| crystal | space group | case | theory | remark | result |
|---|---|---|---|---|---|
| MoTa2N3 | Pmc21 | neutral N-site vacancy (V(N)) (next to 4 Mo and 1 Ta), 24-atom host supercell | r2SCAN | - | mean radial displacement of the defect's first coordination shell (positive outward) -0.049 Å; maximum host-atom displacement Δr_max 0.136 Å |
| In2KClBr2 | I4/mmm | - | HSE06 | - | theoretical widest band gap in the vicinity of the Fermi level 2.252 eV; theoretical energy of the lowest unoccupied state relative to the highest occupied state 2.252 eV |
| (110)-oriented ZnIrMnTi surface | F-43m | film 6.3 angstroms in thickness | PBEsol | doubtful | theoretical bandgap energy 0.00 eV |
| (11-20)-oriented Fe5Mn3 surface | R-3m | film 6.1 angstroms in thickness | PBEsol | doubtful | workfunction 4.21 eV |
| LaZnPO | P4/nmm | (100) surface, 8.0 Å film | HSE06 | - | electron affinity 2.14 eV |
| (001)-oriented Pb2SO4F2 surface | C2/c | film 8.2 angstroms in thickness | PBEsol | - | electron affinity 2.15 eV |
| (010)-oriented SnPb2S3 surface | Imm2 | film 8.8 angstroms in thickness | SCAN | - | theoretical bandgap energy 0.55 eV |
| CoCuO3 | R-3 | - | PBEsol | - | density of states N(E) averaged over approximately EF ± 0.2 eV 0.872 states/eV per atom; shear modulus (VRH average) 59.54 GPa; Young's modulus (Voigt–Reuss–Hill average) 163.9 GPa; single-crystal elastic constant C11 358.9 GPa; single-crystal elastic constant C12 187.9 GPa; single-crystal elastic constant C13 161.3 GPa |